According to r2SCAN+rVV10, SrBaAs6 (110) (Cm) (a half-occupied layer of As termination above Ba and, on the other side, a half-occupied layer of As termination above As and Sr) has a mean surface energy of 0.74 J/m² and a mean tensile surface stress averaged over directions of 0.8 N/m.
According to r2SCAN, the (010) surface of NbW5 (Cmmm) (ending in half a plane of NbW over 2 W) has a mean surface energy of 4.06 J/m² and a mean tensile surface stress averaged over directions of 2.7 N/m.
At the r2SCAN level, the (001) surface of Hf5S8 (C2/m) (ending in 2 S over 3 Hf and, on the other side, ending in 2 S over 2 Hf) shows a mean surface energy of 0.85 J/m² and a mean tensile surface stress averaged over directions of 0.7 N/m.
According to r2SCAN+rVV10, C10H8N6Se2Zn (001) (Cmce) (Se termination above C, N (out of C2N3) and Zn and, on the other side, Se termination above 2 H, C2N2 (out of C2N3), C, C4H4, C2N3, 2 H and Zn) has a mean surface energy of 0.27 J/m², a filled surface states above valence top of 0.99 eV and a mean tensile surface stress averaged over directions of -0.1 N/m.